{"formula": "trigonal ZnHfN2", "sg": "P3m1, #156", "case": "+3% uniaxial strain along [0001]", "xc": "rev-vdW-DF2", "volume [Å^3/atom]": 12.3}
{"formula": "tetragonal NbMo2W", "sg": "P4/mmm, #123", "xc": "WC", "volume [Å^3/atom]": 16.0}
{"formula": "pyrite-type SiN2", "xc": "optB88-vdW", "volume [Å^3/atom]": 7.6}
{"formula": "orthorhombic carbon diselenide", "sg": "C2221, #20", "xc": "SevenNet-l3i5+D3(BJ) (machine-learned potential)", "remark": "doubtful: it relaxed to a cell whose proportions differ from the given one's by over 8%", "volume [Å^3/atom]": 19.1}
{"formula": "monoclinic TaWMo4", "sg": "C2/m, #12", "xc": "GGA-PBEsol", "volume [Å^3/atom]": 15.7}
{"formula": "CsScCdBr6", "sg": "P312", "xc": "GGA-PBEsol", "volume [Å^3/atom]": 37.8}
{"formula": "ZrSiC2", "sg": "R3m", "xc": "PBE0", "volume [Å^3/atom]": 13.2}
{"formula": "rhombohedral Na2ScInBr6", "sg": "R3, #146", "xc": "PET-MAD-S 1.6 (machine-learned potential)", "volume [Å^3/atom]": 31.7}